Simulation summary

We ran optB88-vdW//rev-vdW-DF2 on the Ti(CH₃)Cl₃* → Ti(CH₂)Cl₃* + H* step on Al-terminated Al₃Ti(110) at a CH₃CH(CH₂)CH₃ precoverage of 3.6 nm⁻² (slab area 1.4 × 10⁻¹⁴ cm² per cell) (remark: the same calculation in rev-vdW-DF2 missed its lab check on clean surfaces' barriers; a lower path may have been missed) and found that its activation energy (E_a) relative to the adsorbed reactant state is 1.52 eV and its transition-state energy referenced to the vapour-phase reactant is 0.75 eV.
When an O atom (bonded to 2 In and 1 Ga; to 1 In and 2 Ga without the defect; 2.43 Å from the defect) at interstitial H (charge -1; as a hydroxyl; nearest metals Ga at 2.3 Å, In at 2.6 Å, In at 2.8 Å, Ga at 3.0 Å and In at 3.3 Å) in amorphous In-Ga oxide (In:Ga = 3:1) is calculated with r²SCAN (remark: not checked against measurements; a learned potential made the glass; the structure isn't a minimum in HSE06; it may ionize in a larger cell; metals trap two of the electrons, and in HSE06 such forms are almost never as stable as charge +1; includes a lasting rearrangement of the glass; without the cell's charged background, about 0.2 eV higher per unit of positive charge; with the core hole its sign may differ), the initial-state O 1s binding energy relative to the average for oxygen in the defect-free film is -0.12 eV and the initial-state chemical shift of the O 1s XPS binding energy from the same atom's defect-free value is -0.27 eV.